crystal & space group & theory & result \\
\hline
tetragonal CaFe2O6S2Sr4 & P-4m2 & r2SCAN & elastic constant (C11) 153 GPa; elastic constant (C12) 69.1 GPa; elastic constant (C13) 48.5 GPa; elastic constant (C33) 138 GPa; elastic constant (C44) 25.1 GPa; elastic constant (C66) 61.1 GPa \\
orthorhombic Au2SnTe3 & Imm2 & r²SCAN+rVV10 & formation energy -0.04 eV per atom \\
Y5Si3C & P63/mcm & r2SCAN & colour CIELAB (L*) 73; colour CIELAB (a*) -7; colour CIELAB (b*) 4; colour CIELAB (C*) 8 \\
rhombohedral ClFINp & R3m & HSE06 & calculated band gap 3.51 eV \\
orthorhombic Ag6MgSc5 & Immm & r2SCAN & resistivity times mean free path along worst axis 16.1 ×10⁻¹⁶ Ω m² \\
NaRaIrH6 & F-43m & r2SCAN & mean Bader charge (Na) 0.88 e; mean Bader charge (Ra) 1.52 e; mean Bader charge (Ir) 0.02 e; mean Bader charge (H) -0.40 e \\
orthorhombic Ga2LaNi & Cmmm & r2SCAN & mean Bader basin volume (La) 22.4 Å³; mean Bader basin volume (Ni) 16.0 Å³; mean Bader basin volume (Ga) 20.3 Å³ \\
rhombohedral ordered Cs0.5K0.5GaBr4 & R-3 & r²SCAN+rVV10 & electrons per atom (filled shells, Cs 5p) 6.0; band centre from the valence band top (filled shells, Cs 5p) -6.21 eV; electrons per atom (filled shells, K 3p) 6.0; band centre from the valence band top (filled shells, K 3p) -11.75 eV; electrons per atom (filled shells, Ga 4s) 0.9; band centre from the valence band top (filled shells, Ga 4s) -6.75 eV \\